Calculated properties

hexagonal MgYAg₂ (P6₃/mmc) by MACE-MPA-0 (machine-learned potential) -> volume 22 Å^3/atom
SrO (P63/mmc), -1% biaxial strain in the (11-20) plane by DFT (r2SCAN) -> reflectivity at 589 nm 10.80 %, index of refraction at 589 nm 1.979, imaginary part of the refractive index at 589 nm 0.000, index of refraction at 193 nm 1.827, imaginary part of the refractive index at 193 nm 1.030 [experimental value: unstrained SrO (Fm-3m): refractive index = 1.87 (average index)]